At the r2SCAN-D4//ωB97X-D3(BJ) level, the reactant complex of the gas-phase abstraction Cu(P(CH3)3)(acac) + OH → Cu(CH3C(O)CHC(CH2)O)(P(CH3)3) + H2O (doublet; acac: acetylacetonate) (remark: not checked against measurements) shows a H − H(separated reactants) at 298 K of -206.2 kJ/mol.
At the r2SCAN-D4//ωB97X-D3(BJ) level, an intermediate of the gas-phase ligand exchange Ni(CH2CHCH2)Cp + Ga(CH3)3 → Ni(CH3)Cp + Ga(CH2CHCH2)(CH3)2 (singlet, with both the reactant and the product bonds) (remark: not checked against measurements) shows a H − H(separated reactants) at 298 K of 35.4 kJ/mol.
At the PW6B95-D3(BJ)//ωB97X-D3(BJ) level, the product complex for the gas-phase protonolysis reaction MoH(O)$_{2}$I + H$_{2}$ → MoH$_{2}$(O)$_{2}$ + HI (in the singlet electronic state) (remark: not checked against measurements) shows a H − H(separated reactants) at 298 K of 96.5 kJ/mol.
According to r2SCAN-D4//ωB97X-D3(BJ), the reactant complex of the gas-phase oxidative addition Rh(C2H4)2(acac) + HF → RhH(C2H4)2(acac)F (singlet; acac: acetylacetonate) (remark: not checked against measurements) has a H − H(separated reactants) at 298 K of -43.3 kJ/mol.
According to ωB97M-V//ωB97X-D3(BJ), the product-side complex on the gas-phase ligand-exchange pathway from WH$_{2}$Cl$_{4}$ + AlH$_{3}$ to WH$_{3}$Cl$_{3}$ + AlH$_{2}$Cl (in the singlet electronic state) (remark: not checked against measurements) has a H − H(separated reactants) at 298 K of -241.4 kJ/mol.
At the PW6B95-D3(BJ)//ωB97X-D3(BJ) level, the product complex of the gas-phase ligand exchange Ti(CH3)F3 + Al(CH3)3 → Ti(CH3)2F2 + Al(CH3)2F (singlet) (remark: not checked against measurements) shows a H − H(separated reactants) at 298 K of -119.6 kJ/mol.
At the ωB97M-V//ωB97X-D3(BJ) level, an intermediate of the gas-phase oxidative addition Rh(EtCp) + H2S → RhH(EtCp)(SH) (triplet, both the breaking and the forming bonds present) (remark: not checked against measurements) shows a H − H(separated reactants) at 298 K of -82.2 kJ/mol.
According to r2SCAN-D4//ωB97X-D3(BJ), an intermediate minimum on the potential energy surface for the gas-phase ligand exchange HfF$_{4}$ + In(CH$_{3}$)$_{3}$ → Hf(CH$_{3}$)F$_{3}$ + In(CH$_{3}$)$_{2}$F (singlet, with both the reactant and the product bonds) (remark: not checked against measurements) has a H − H(separated reactants) at 298 K of -51.0 kJ/mol.
According to r2SCAN-D4//ωB97X-D3(BJ), an intermediate of the gas-phase ligand exchange IrCl(CO)3 + AlI3 → IrI(CO)3 + AlClI2 (singlet, with both the old and the new bonds, off the path) (remark: not checked against measurements) has a H − H(separated reactants) at 298 K of -98.4 kJ/mol.
At the PW6B95-D3(BJ)//ωB97X-D3(BJ) level, the product complex of the gas-phase ligand exchange BHCl2 + BH3 → BH2Cl + BH2Cl (in the singlet electronic state) (remark: not checked against measurements) shows a H − H(separated reactants) at 298 K of -105.1 kJ/mol.
According to ωB97M-V//ωB97X-D3(BJ), the exit-channel complex of the gas-phase RhCl3 + SiHCl3 → Rh(SiCl3)Cl2 + HCl silylation (singlet) (remark: not checked against measurements; a ground state's spin is unsure) has a H − H(separated reactants) at 298 K of -159.6 kJ/mol.
According to ωB97M-V//ωB97X-D3(BJ), the entrance-channel complex of the gas-phase PtF$_{6}$ + HBr → PtBrF$_{5}$ + HF protolysis (triplet state) (remark: not checked against measurements; strong spin-orbit coupling is left out) has a H − H(separated reactants) at 298 K of -60.8 kJ/mol.